Calculated properties

DFT-PBEsol run on MnP-type NiSi (space group Pnma), (100) surface, 7.7 Å film finished: specific surface energy = 2.44 J m⁻²